[GGA-PBEsol] PbCaFeN₂ (C2/m): crystal density = 6.846 g/cm^3, mean nearest-neighbour distance = 1.999 Å, unit-cell edge length a = 10.96 Å, b lattice parameter = 5.064 Å, c = 6.437 Å, β angle of the conventional unit cell = 116.0 degrees
[HSE06+D3] VNbO₅ (P4/nmm): crystal density = 3.892 g/cm^3, mean nearest-neighbour distance = 1.762 Å, unit-cell edge length a = 6.717 Å, c = 4.234 Å, mean bond length between the Nb site and its 4 nearest neighbours = 1.836 Å
[GGA-PBEsol] Fe₅GaZn₂ (P4/mmm): crystal density = 8.447 g/cm^3, mean nearest-neighbour distance = 2.548 Å, unit-cell edge length a = 5.103 Å, c = 7.243 Å, mean bond length between the Zn site and its 8 nearest neighbours = 2.553 Å
[r²SCAN] Ga₄As₃F₃ (Cm): crystal density = 5.009 g/cm^3, mean nearest-neighbour distance = 2.121 Å, unit-cell edge length a = 13.35 Å, b lattice parameter = 4.039 Å, c = 6.896 Å, β angle of the conventional unit cell = 91.48 degrees
[r²SCAN] MgCrO₃ (Cmcm): crystal density = 3.000 g/cm^3, mean nearest-neighbour distance = 1.821 Å, unit-cell edge length a = 5.291 Å, b lattice parameter = 9.868 Å, c = 5.271 Å, Cr-site bond distance averaged over the first neighbor shell = 1.678 Å
[r²SCAN] Zn₇STe₆ (I4̄m2): crystal density = 5.489 g/cm^3, mean nearest-neighbour distance = 2.590 Å, unit-cell edge length a = 4.260 Å, c = 41.85 Å, mean bond length between the Zn site and its 4 nearest neighbours = 2.605 Å
[HSE] Ba4Ge2N4Br2ICl (P1): crystal density = 4.372 g/cm^3, mean nearest-neighbour distance = 2.468 Å, unit-cell edge length a = 6.202 Å, b lattice parameter = 8.949 Å, c = 9.095 Å, mean bond length between the Ge site and its 2 nearest neighbours = 1.682 Å
[GGA-PBEsol] AlB2-type tantalum diboride: crystal density = 12.39 g/cm^3, mean nearest-neighbour distance = 1.997 Å, unit-cell edge length a = 3.087 Å, c = 3.290 Å, mean bond length between the Ta site and its 12 nearest neighbours = 2.425 Å; vs measured: density = 12.5 g/cm³, a = 3.098, c = 3.227 Å (AlB2 type)
[r²SCAN] Cu₂CdSnO₄ (Imm2) (remark: not the ground state): crystal density = 5.544 g/cm^3, mean nearest-neighbour distance = 1.991 Å, unit-cell edge length a = 5.476 Å, b lattice parameter = 5.511 Å, c = 8.381 Å, mean bond length between the Cu site and its 4 nearest neighbours = 1.938 Å
[r²SCAN] La3GeS2 (C2/c): crystal density = 5.586 g/cm^3, mean nearest-neighbour distance = 3.010 Å, unit-cell edge length a = 7.379 Å, b lattice parameter = 12.78 Å, c = 7.404 Å, β angle of the conventional unit cell = 109.5 degrees
[GGA-PBEsol] Sn₄AsP₃ (Pm3̄m): crystal density = 6.189 g/cm^3, mean nearest-neighbour distance = 2.783 Å, unit-cell edge length a = 5.566 Å, mean bond length between the Sn site and its 6 nearest neighbours = 2.783 Å
[r²SCAN] Pt₄Ni₃PdAu₄In₄ (I4mm): crystal density = 14.99 g/cm^3, mean nearest-neighbour distance = 2.700 Å, unit-cell edge length a = 6.041 Å, c = 14.02 Å, mean bond length between the In site and its 12 nearest neighbours = 2.840 Å
[r²SCAN] SrCa2Sc4O9 (R32): crystal density = 3.848 g/cm^3, mean nearest-neighbour distance = 2.123 Å, unit-cell edge length a = 5.592 Å, c = 23.50 Å, mean bond length between the Sc site and its 6 nearest neighbours = 2.137 Å
[r²SCAN] Co₂Rh₃Pt₂ (C2/m): crystal density = 14.24 g/cm^3, mean nearest-neighbour distance = 2.614 Å, unit-cell edge length a = 8.468 Å, b lattice parameter = 3.807 Å, c = 5.967 Å, β angle of the conventional unit cell = 97.93 degrees
[r²SCAN] In2AsP (Imma): crystal density = 6.358 g/cm^3, mean nearest-neighbour distance = 2.755 Å, unit-cell edge length a = 5.601 Å, b lattice parameter = 5.603 Å, c = 22.34 Å
[r²SCAN] Ca2LaBiO6 (C2/m): crystal density = 5.716 g/cm^3, mean nearest-neighbour distance = 2.182 Å, unit-cell edge length a = 10.21 Å, b lattice parameter = 6.050 Å, c = 5.896 Å, β angle of the conventional unit cell = 123.3 degrees